Computed values

formula; space group; case; theory; remark; result; experiment
unsupported 8-cation-layer Hf0.5Zr0.5O2 (-101) slab cleaved from the monoclinic P21/c phase; -; alternating Hf and Zr planes, 3 HCl adsorbed per 35 Å² cell on each surface; r2SCAN+rVV10; not checked against measurements; "E_surf (mean of both faces, relative to the crystal and free HCl at 0 K) -0.26 J/m^2; E_form from bulk monoclinic P21/c and free molecular HCl at 0 K -70.4 meV per cation; binding energy per adsorbed HCl relative to the pristine film (negative for favorable binding) -1.446 eV"; -
Ti; P63/mmc; (01-14) surface, unreconstructed, vicinal to (0001); RPBE on rescaled PBEsol geometries; not checked against measurements; E_surf 1.90 J/m^2; Ti (phase not stated): mean surface energy 1.69 J/m² (at the melting point)
(110) slab in vacuum with 10 cation layers cleaved from bulk rock-salt MgO (space group Fm-3m); -; 2×2 surface unit cell, area 50 Å², H2O adsorbed on both sides, 5 on each; LDA on r2SCAN+rVV10 geometries; the same calculation in r2SCAN+rVV10 missed its lab check; "E_surf (mean of both faces, relative to the crystal and free H2O at 0 K) -1.04 J/m^2; binding energy per adsorbed H2O relative to the pristine film (negative for favorable binding) -2.221 eV"; -
unsupported 8-cation-layer HfO2 (-101) slab cleaved from the monoclinic P21/c phase; -; each face losing 2 O per 35 Å² and gaining 2 F for every O lost; PBEsol on r2SCAN+rVV10 geometries; not checked against measurements; "E_surf (mean of both faces, relative to the crystal and free HF and H2O at 0 K) -0.42 J/m^2; excess energy over the bulk monoclinic (P21/c) polymorph and free HF and H2O molecules at 0 K -112.8 meV per cation; E_sub per substitution of 2 F for one O on the pristine slab, using HF and producing H2O (negative when energetically favoured) -2.070 eV; size of the vacuum-level shift from one face to the other 0.00 eV"; -
suspended 4-cation-layer-thick TiO2 membrane cut parallel to the (101) plane of anatase (I41/amd); -; 2×1 cell, with 1 × (O replaced by 2 F) on each face per 39 Å² cell; one-shot HSE06 on r2SCAN+rVV10 orbitals and geometries; not checked against measurements; "E_surf (mean of both faces, relative to the crystal and free HF and H2O at 0 K) 0.03 J/m^2; E_sub per substitution of 2 F for one O on the pristine slab, using HF and producing H2O (negative when energetically favoured) -1.326 eV; ionization energy shift with respect to the bare film (referenced to the bulk band edge, average of both faces) 1.04 eV"; -
free-standing ZrO2 slab (parent phase: cubic Fm-3m, orientation: (111), cation layers: 2); -; symmetry-restricted, without adsorbates; r2SCAN+rVV10; "not checked against measurements; keeps its phase only while its symmetry is held"; "E_surf (mean of both faces) 1.23 J/m^2; relative energy ΔE referenced to monoclinic P21/c bulk 995.2 meV per cation; ΔE above the lowest-energy configuration found for the same film 3 meV per cation; size of the vacuum-level shift from one face to the other 0.00 eV"; -
TiSi; Pnma; (110)-oriented surface, outer planes as cut: Ti/Si/Si/Ti at depths of 0.0/0.4/0.7/1.1 Å, axes: 6.5 × 3.6 × 5.0 Å; r2SCAN+rVV10//rev-vdW-DF2; not checked against measurements; E_surf 2.14 J/m^2; -
Rh2Si; Pnma; (012)-oriented surface, outer planes as cut: Rh/Rh/Si/Si at depths of 0.0/0.1/0.3/0.5 Å, axes: 5.5 × 3.9 × 7.4 Å; RPBE//rev-vdW-DF2; not checked against measurements; E_surf 1.82 J/m^2; -
isolated slab of 8 cation layers cleaved from bulk Fm-3m fluorite CeO2 parallel to (110); -; adsorbate density 2 HF/42 Å² on each face; one-shot HSE06 on r2SCAN+rVV10 orbitals and geometries; not checked against measurements; "E_surf (mean of both faces, relative to the crystal and free HF at 0 K) -0.10 J/m^2; energy relative to the bulk cubic (fluorite, Fm-3m) phase and free HF at 0 K -33.8 meV per cation; binding energy per adsorbed HF relative to the pristine film (negative for favorable binding) -1.646 eV"; -
unsupported orthorhombic SnO2(100) film (α-PbO2 type, Pbcn, 6 cation layers); -; indexed in a 4.7 × 5.7 × 5.2 Å basis, double-sided HF adsorption, 2 per side per 30 Å² cell; r2SCAN+rVV10; not checked against measurements; "E_surf (mean of both faces, relative to the crystal and free HF at 0 K) -0.57 J/m^2; excess energy over bulk rutile (space group P42/mnm) and isolated HF at 0 K -136.7 meV per cation; bulk energy difference ΔE (parent crystal minus P42/mnm rutile) 41.3 meV per cation; binding energy per adsorbed HF relative to the pristine film (negative for favorable binding) -2.543 eV"; -
Ru; P6_3/mmc; (30-31)-oriented surface, non-reconstructed, misoriented from (10-10), terraces capped by a narrowly spaced plane pair, energetically preferred edge termination at the PBEsol level, its lowest-coordination site being Ru with 8 nearest neighbors; RPBE on rescaled PBEsol geometries; not checked against measurements; E_surf 2.77 J/m^2; -
8-cation-layer free-standing (11-20) slab of hexagonal wurtzite AlN (P63mc); -; unpassivated; r2SCAN+rVV10; not checked against measurements; "E_surf (mean of both faces) 2.74 J/m^2; E_rel (ref. bulk WZ, P63mc) 571.2 meV per cation; size of the vacuum-level shift from one face to the other 0.01 eV"; -
unsupported slab model of β-Ga2O3(010) built from 10 cation layers of the C2/m crystal; -; indices w.r.t. 12.2×3.0×5.8 Å cell, O swapped for 2 F on both sides, 3× per side per 69 Å²; r2SCAN on r2SCAN+rVV10 geometries; not checked against measurements; "E_surf (mean of both faces, relative to the crystal and free HF and H2O at 0 K) 0.18 J/m^2; energy relative to the bulk β (C2/m) phase and free HF and H2O at 0 K 38.9 meV per cation; E_sub per substitution of 2 F for one O on the pristine slab, using HF and producing H2O (negative when energetically favoured) -1.938 eV; size of the vacuum-level shift from one face to the other 0.00 eV"; -
NiSi2; Fm-3m; (211)-oriented surface; rev-vdW-DF2; "not checked against measurements; in this method the crystal is unstable against its neighbouring phases"; E_surf 1.43 J/m^2; -
unsupported 8-cation-layer slab model of the (01-12) surface of α-Al2O3 (corundum, R-3c); -; reference cell for hkl: 4.8 × 4.8 × 13.0 Å, O → NH substitutions per face: 1 per 24 Å²; r2SCAN+rVV10; not checked against measurements; "E_surf (mean of both faces, relative to the crystal and free NH3 and H2O at 0 K) 2.98 J/m^2; energy relative to the bulk α (corundum, R-3c) phase and free NH3 and H2O at 0 K 564.9 meV per cation; reaction energy relative to the bare film per O replaced by NH, with NH3 consumed and H2O released (negative if favorable) 1.201 eV"; -
CoSi2; Fm-3m; (221)-oriented surface, outer planes as cut: Si2/Co/Si2/Co at depths of 0.0/0.4/0.9/1.3 Å; RPBE//rev-vdW-DF2; not checked against measurements; E_surf (at mid-range chemical potentials) 1.56 J/m^2; -
NbAl3; I4/mmm; (213)-oriented surface, outer planes as cut: Al/Al/Nb/Al at depths of 0.0/0.4/0.7/1.1 Å, axes: 3.8 × 3.8 × 8.6 Å; r2SCAN+rVV10//rev-vdW-DF2; not checked against measurements; E_surf (at mid-range chemical potentials) 2.17 J/m^2; -
WSi2; I4/mmm; (001)-oriented surface, outer planes as cut: Si/Si/W/Si at depths of 0.0/1.3/2.6/3.9 Å, axes: 3.2 × 3.2 × 7.9 Å; optB88-vdW//rev-vdW-DF2; not checked against measurements; E_surf (at mid-range chemical potentials) 2.84 J/m^2; -
HfSi; Pnma; (110)-oriented surface, outer planes as cut: Si/Hf/Hf/Si at depths of 0.0/0.4/0.9/1.4 Å, axes: 6.9 × 3.8 × 5.2 Å; rev-vdW-DF2; not checked against measurements; E_surf 2.05 J/m^2; -
CuAl; C2/m; (110)-oriented surface, outer planes as cut: Al/Al/Cu/Al at depths of 0.0/0.5/0.9/1.3 Å, axes: 12.1 × 4.1 × 6.9 Å; r2SCAN+rVV10//rev-vdW-DF2; not checked against measurements; E_surf (at mid-range chemical potentials) 1.85 J/m^2; -